compound & symmetry & method & result \\
\hline
monoclinic NaBF$_{4}$Ne & No. 7 & DFT-r2SCAN & volume 14.7 Å³ per atom \\
tetragonal RhAsO$_{4}$ & No. 109 & r2SCAN+rVV10 & density 6.75 g/cm³; energy above competing phases -15 meV/atom; cohesive energy 4.56 eV/atom \\
Li2MoN2 & R3m & DFT-HSE06 & calculated band gap 1.18 eV \\
Li3Fe2Si2O8 & P1 & r2SCAN+U & net magnetic moment 0.00 μB per atom \\